{"formula": "4H-silicon carbide", "case": "S–C defect pair (S_{C}–C_{Si}), lowest-energy structure taken separately for each charge", "xc": "HSE06", "remark": "not checked against measurements", "transition level above valence band (+1/0) [eV]": 2.30, "pressure coefficient of the transition level's height above the valence band (+1/0) [meV/GPa]": -1, "pressure coefficient of the transition level's depth below the conduction band (+1/0) [meV/GPa]": 4}
{"formula": "BN", "sg": "F-43m", "case": "vanadium (V, which isn't a vacancy) on B's site, net spin 1 μB at charge +1 and 2 μB at charge 0", "xc": "DD-r²SCAN", "transition level above valence band (+1/0) [eV]": 2.14, "transition level below conduction band (+1/0) [eV]": 4.54}
{"formula": "Se-for-S substitution in suspended single-layer GeS with puckered (phosphorene-like) structure", "xc": "r²SCAN+rVV10", "remark": "the carrier is lower when delocalised; an unsure charge correction; such values missed their lab check", "transition level above valence band (+2/+1) [eV]": -0.82, "transition level below conduction band (+2/+1) [eV]": 2.80, "transition level relative to the vacuum level (+2/+1) [eV]": -6.16}
{"formula": "Al7BN8", "sg": "Cm", "case": "Nb at the B position (Nb_{B}), alloy with an ordered atomic arrangement", "xc": "HSE06", "remark": "less sure for a partly filled d or f shell; the carriers may be the host's own; a charge may not be stable; the host's gap may be too narrow", "transition level above valence band (0/-1) [eV]": 4.57, "transition level below conduction band (0/-1) [eV]": 0.47}
{"formula": "orthorhombic antimony sulfide", "case": "Cl at the S position (Cl_{S}), Wyckoff position 4c, coordinated by 3 Sb at an average distance of 2.75 Å", "xc": "r²SCAN+rVV10 with HSE06 band edges", "remark": "this method missed its lab check", "transition level above valence band (+1/-1) [eV]": 1.43, "transition level below conduction band (+1/-1) [eV]": 0.40}
{"formula": "ordered Ga0.125Al0.875N", "sg": "Cm", "case": "Ir at the Ga position (Ir_{Ga}), alloy with an ordered atomic arrangement", "xc": "DD-RSH-CAM", "remark": "spin-orbit coupling matters here, and is left out; less sure for a partly filled d or f shell", "transition level above valence band (-1/-2) [eV]": 5.01, "transition level below conduction band (-1/-2) [eV]": 0.98, "transition level above valence band (-2/-3) [eV]": 5.62, "transition level below conduction band (-2/-3) [eV]": 0.36}
{"formula": "cuprite copper(I) oxide", "case": "Cl at the O position (Cl_{O}), total magnetic moment 1 μB for q = 0 and 0 μB for q = -1, metastable configuration at q = -1", "xc": "HSE06", "remark": "it has rearranged away from the named sites; one charge is never the lowest (negative U)", "transition level above valence band (0/-1) [eV]": 1.45, "transition level below conduction band (0/-1) [eV]": 0.58}
{"formula": "low quartz (silica)", "case": "O–Zr defect pair (O_{i}–Zr_{Si}), total magnetic moment 1 μB for q = -1 and 0 μB for q = -2, metastable configuration at q = -1", "xc": "DD-r²SCAN", "transition level above valence band (-1/-2) [eV]": 5.98, "transition level below conduction band (-1/-2) [eV]": 4.60}
{"formula": "2H-molybdenum diselenide", "case": "Ba at the Mo position (Ba_{Mo})", "xc": "DD-RSH-CAM", "transition level above valence band (-1/-2) [eV]": 0.90, "transition level below conduction band (-1/-2) [eV]": 0.49}
{"formula": "monoclinic HfO2", "sg": "P21/c", "case": "vacancy of O next to a vacancy of O, on the O site with 3 Hf neighbours at a mean 2.08 Å and the O site with 3 Hf neighbours at a mean 2.08 Å, net spin 1 μB at charge +3 and 0 μB at charge +2", "xc": "r2SCAN", "remark": "the pair isn't bound at some charges; this method missed its lab check", "transition level above valence band (+3/+2) [eV]": 2.53, "transition level below conduction band (+3/+2) [eV]": 2.05}
{"formula": "rhombohedral LAO", "sg": "R-3c", "case": "Si–Mg defect pair (Si_{Al}–Mg_{Al}), lowest-energy structure taken separately for each charge", "xc": "DD-r²SCAN", "remark": "not checked against measurements", "transition level above valence band (+1/0) [eV]": 0.60}
{"formula": "Si2CN4", "sg": "Aea2", "case": "Sb on C's site", "xc": "r²SCAN with HSE06 band edges", "remark": "an unsure finite-size correction; the carriers may be the host's own; a charge may not be stable; the host's gap may be too narrow; this method missed its lab check", "transition level above valence band (-2/-3) [eV]": 5.04, "transition level below conduction band (-2/-3) [eV]": 0.73}
{"formula": "GaN (gallium nitride)", "case": "Be–B defect pair (Be_{Ga}–B_{Ga}), spin magnetic moments of 1 and 0 μB in charge states 0 and -1, respectively", "xc": "r2SCAN", "remark": "the pair isn't bound at some charges; this method missed its lab check", "transition level above valence band (0/-1) [eV]": 0.41, "transition level below conduction band (0/-1) [eV]": 1.95}
{"formula": "alpha-aluminum oxide", "sg": "R-3c", "case": "Ni at an interstitial site (Ni_{i}), spin magnetic moments of 2 and 1 μB in charge states +2 and +1, respectively", "xc": "r2SCAN", "remark": "this method missed its lab check", "transition level above valence band (+2/+1) [eV]": 3.84, "transition level below conduction band (+2/+1) [eV]": 3.31}
{"formula": "β-Si3N4", "sg": "P63/m", "case": "Sr on Si's site", "xc": "HSE06", "remark": "a charge may not be stable; the host's gap may be too narrow", "transition level above valence band (0/-1) [eV]": 1.09, "transition level below conduction band (0/-1) [eV]": 4.68}
{"formula": "InP (indium phosphide)", "case": "N–Be defect pair (N_{P}–Be_{In}), lowest-energy structure taken separately for each charge", "xc": "HSE06", "remark": "the pair may not be bound", "transition level above valence band (+2/-1) [eV]": 0.15, "pressure coefficient of the transition level's height above the valence band (+2/-1) [meV/GPa]": -140, "pressure coefficient of the transition level's depth below the conduction band (+2/-1) [meV/GPa]": 229}
{"formula": "Si (silicon)", "case": "vacancy–Te defect pair (v_{Si}–Te_{Si}), lowest-energy structure taken separately for each charge", "xc": "r2SCAN", "remark": "the spin is unsure", "transition level above valence band (+1/0) [eV]": 0.28, "pressure coefficient of the transition level's height above the valence band (+1/0) [meV/GPa]": 0, "pressure coefficient of the transition level's depth below the conduction band (+1/0) [meV/GPa]": -17}
{"formula": "As2Se3 (arsenic selenide)", "sg": "C2/m", "case": "Ni at an interstitial site (Ni_{i})", "xc": "r²SCAN+rVV10 with HSE06 band edges", "remark": "a lower state may be missing; less sure for a partly filled d or f shell; a charge may not be stable; this method missed its lab check", "transition level above valence band (+2/+1) [eV]": 0.38, "transition level below conduction band (+2/+1) [eV]": 0.68}
{"formula": "monoclinic ZrO2", "sg": "P21/c", "case": "Sc on Zr's site next to Ta on Zr's site, in its lowest form at each charge", "xc": "DD-r²SCAN", "remark": "its two charges lie on unlike sites or axes; not checked against measurements", "transition level above valence band (+1/0) [eV]": 0.84, "pressure coefficient of the transition level's height above the valence band (+1/0) [meV/GPa]": 9, "pressure coefficient of the transition level's depth below the conduction band (+1/0) [meV/GPa]": -7}
{"formula": "anatase titanium dioxide", "sg": "I41/amd", "case": "Ca at the Ti position (Ca_{Ti})", "xc": "HSE06", "remark": "the host's gap is unsure", "transition level above valence band (+1/0) [eV]": 0.98, "transition level below conduction band (+1/0) [eV]": 2.69, "transition level above valence band (0/-2) [eV]": 1.32}
{"formula": "ordered Hf0.5Zr0.5O2", "sg": "P21", "case": "Sr at the Zr position (Sr_{Zr}), alloy with an ordered atomic arrangement", "xc": "HSE06", "remark": "the host's gap may be too narrow", "transition level above valence band (0/-2) [eV]": 1.12, "transition level below conduction band (0/-2) [eV]": 4.62}
{"formula": "alpha-quartz GeO2", "case": "substitutional Ce on the Ge site", "xc": "HSE06", "remark": "less sure for a partly filled d or f shell; a charge may not be stable; the host's gap may be too narrow; not checked against measurements", "transition level above valence band (+1/0) [eV]": 1.00, "transition level below conduction band (+1/0) [eV]": 4.59}
{"formula": "ordered Mg0.5Zn0.5Se", "sg": "P-4m2", "case": "Ga at the Zn position (Ga_{Zn}), alloy with an ordered atomic arrangement", "xc": "DD-RSH-CAM", "remark": "a lower state may be missing; this method missed its lab check", "transition level above valence band (+1/-1) [eV]": 3.33, "transition level below conduction band (+1/-1) [eV]": 0.42}
{"formula": "C (carbon)", "sg": "Fd-3m", "case": "vacancy–Mg defect pair (v_{C}–Mg_{C}), total magnetic moment 0 μB for q = 0 and 1 μB for q = -1, metastable configuration at q = -1", "xc": "HISS", "remark": "may be a broken-symmetry spin state; this method missed its lab check", "transition level above valence band (0/-1) [eV]": 2.74, "transition level below conduction band (0/-1) [eV]": 3.28}
{"formula": "MgO (magnesium oxide)", "case": "Sn at the Mg position (Sn_{Mg}), spin magnetic moments of 1 and 0 μB in charge states +1 and 0, respectively", "xc": "HISS", "remark": "one charge is never the lowest (negative U); this method missed its lab check", "transition level above valence band (+1/0) [eV]": 5.09, "transition level below conduction band (+1/0) [eV]": 2.72}
{"formula": "AlN (aluminum nitride)", "case": "Ca–Be defect pair (Ca_{Al}–Be_{Al}), lowest-energy structure taken separately for each charge", "xc": "HSE06", "remark": "not checked against measurements", "transition level above valence band (0/-1) [eV]": 1.03, "pressure coefficient of the transition level's height above the valence band (0/-1) [meV/GPa]": 7, "pressure coefficient of the transition level's depth below the conduction band (0/-1) [meV/GPa]": 37}
{"formula": "an extra Ru atom in amorphous Ge2As3Se5", "case": "mean over cells' lowest sites", "xc": "HSE06 on r²SCAN geometries", "remark": "not checked against measurements; a learned potential made the glass; the guest binds to a flaw of the glass in some cells; charge or spin leaves the guest in some cells; a charge between them is left out, as it didn't stay on the guest; inside a band", "transition level above valence band (+4/+2) [eV]": -0.26}
{"formula": "MgZn3Se4", "sg": "P-43m", "case": "Au on Zn's site, an ordered alloy", "xc": "r²SCAN with HSE06 band edges + a polaron self-interaction correction", "remark": "spin-orbit coupling matters here, and is left out; less sure for a partly filled d or f shell; may be too deep; the host's gap may be too narrow; this method missed its lab check", "transition level above valence band (0/-1) [eV]": 1.17, "transition level below conduction band (0/-1) [eV]": 1.46}
{"formula": "ordered In0.5Al0.5P", "sg": "P-4m2", "case": "Rh at the In position (Rh_{In})", "xc": "G₀W₀@r²SCAN + r²SCAN relaxation energies", "remark": "less sure for a partly filled d or f shell; a doubtful quasiparticle; not converged with the cell's size; not checked against measurements", "transition level above valence band (+1/0) [eV]": 0.81}
{"formula": "single interstitial Co atom in a-ZrSiO4", "case": "averaged over cells with only the lowest-energy site of each counted", "xc": "DD-PBE0 on r²SCAN geometries", "remark": "not checked against measurements; a learned potential made the glass", "transition level above valence band (+3/+2) [eV]": 1.35, "transition level above valence band (+2/+1) [eV]": 4.64}
{"formula": "ordered GeSe0.75S0.25", "sg": "P-1", "case": "In at the Ge position (In_{Ge}), ordered alloy, Wyckoff position 2i with 1 S and 2 Se neighbors at an average distance of 2.53 Å", "xc": "DD-RSH-CAM", "remark": "a charge may not be stable; this method missed its lab check", "transition level above valence band (+1/0) [eV]": 0.37, "transition level below conduction band (+1/0) [eV]": 1.04, "transition level above valence band (0/-1) [eV]": 0.50, "transition level below conduction band (0/-1) [eV]": 0.91}
{"formula": "ZrSiO4 (zirconium silicate)", "sg": "I41/amd", "case": "Y–N defect pair (Y_{Zr}–N_{O}), lowest-energy structure taken separately for each charge", "xc": "HSE06", "remark": "the pair may not be bound; not checked against measurements", "transition level above valence band (0/-1) [eV]": 1.99, "pressure coefficient of the transition level's height above the valence band (0/-1) [meV/GPa]": 1, "pressure coefficient of the transition level's depth below the conduction band (0/-1) [meV/GPa]": 26}